Simulation summary

- Bi<sub>2</sub>In<sub>4</sub>S<sub>9</sub> (P2<sub>1</sub>/m): r²SCAN+rVV10 and r²SCAN electron polaron coupling constant α 1.27, conduction-band polaron binding energy 32 meV, polaron-renormalized electron effective mass 0.43 m_e, Fröhlich α (holes) 2.69, polaron binding energy for holes 71 meV, polaron-renormalised hole mass 2.8 m_e
- Ba5As2OS (Cmc21): r²SCAN with spin–orbit coupling (remark: The undoped crystal's own electrons and holes change the coefficient by 10 μV/K or more up to 10¹⁸ per cm³ at 900 K, and the second set's often at heavier doping and lower temperature too. Those values hang on the gap, and on giving electrons and holes the same relaxation time. r2SCAN usually makes a gap too narrow. HSE06 gives these bands a gap of 1.12 eV) intrinsic carrier density at 600 K 1.3e+16 cm⁻³, intrinsic carrier density at 900 K 3.9e+17 cm⁻³
- Al<sub>3</sub>Ge<sub>3</sub>INa<sub>4</sub>O<sub>12</sub> (P-43n), for T = 300 K: r2SCAN 50% quantile of the κ<sub>L</sub>-weighted phonon frequency distribution 35 cm⁻¹, 90% quantile of the κ<sub>L</sub>-weighted phonon frequency distribution 117 cm⁻¹
- IKNiO<sub>6</sub> (P312): r2SCAN maximum Pockels coefficient r<sub>max</sub> 0.82 pm/V, largest product of the cubed refractive index and the Pockels coefficient 9.90 pm/V, maximum electro-optic figure of merit n³r/ε (ε along the field) 1.04 pm/V
- SrDy2Al2O7 (I4/mmm): r2SCAN (remark: has imaginary modes) softest phonon mode frequency (negative if unstable) -108 cm⁻¹, phonon cutoff frequency 820 cm⁻¹, maximum ω<sub>LO</sub>(Γ) 808 cm⁻¹
- CaLaMo<sub>2</sub>O<sub>8</sub> (I-4): r²SCAN+U and HSE06 ε<sub>∞</sub> 4.20, vibrational part of the static dielectric constant 10.9, optical index n 2.05, optical anisotropy Δn 0.022, reflectivity below the band gap 0.118, electronic polarisability 20.2 Å³ per formula unit
- Cl<sub>4</sub>ErNa (P2/c): r²SCAN+rVV10 constant-volume specific heat capacity at 298 K 0.427 kJ/(kg K)
- O<sub>5</sub>PSnV (P-1): r²SCAN+U and HSE06 ε<sub>∞</sub> 4.19, vibrational part of the static dielectric constant 17.7, optical index n 2.05, optical anisotropy Δn 0.112, reflectivity below the band gap 0.118, electronic polarisability 12.5 Å³ per formula unit